DFT results

| Formula | Symmetry | Case | Method | Remark | ΔE_f [eV/atom] | experimental value |
|---|---|---|---|---|---|---|
| Cd3Hg3S5Se | P3m1 | - | GGA-PBEsol | - | -0.39 | - |
| TiO2 | P6422 | - | MACE-MPA-0+D3(BJ) (machine-learned potential) | - | -3.08 | TiO2 (phase not stated): formation enthalpy -944.7 kJ/mol (298 K) |
| In2GeSiO7 | Cm | - | DFT-LDA | doubtful: it includes the strain energy of another functional's geometry | -2.21 | - |
| TiNiGe | P4/nmm | - | TPSS | doubtful: it includes the strain energy of another functional's geometry | -0.67 | - |
| L11 NiCu | R-3m | - | LAK | - | 0.06 | - |
| TiNbInC | P63mc | - | GGA-PBE | - | -0.62 | - |
| YAlO3 | Imma | - | WC | doubtful: it includes the strain energy of another functional's geometry | -3.48 | YAlO3 (perovskite, Pnma): formation enthalpy -1813.4 kJ/mol, or -3.7589 eV/atom (298 K) |
| cubic PbTiO3 | Pm-3m | started as Pm-3m | vdW-DF-C09 | - | -2.60 | PbTiO3 (tetragonal, P4mm): formation enthalpy -2.3738 eV/atom (298 K) |
| GeSb2S4 | I-4m2 | - | RPBE | - | -0.10 | - |
| AuCu2Co | F-43m | - | GGA-PBE | - | 0.21 | - |
| ordered Cd0.2Hg0.8S | R3m | - | BLYP | - | -0.41 | - |
| Al2PN | P-4m2 | - | GGA-PBE | - | -0.73 | - |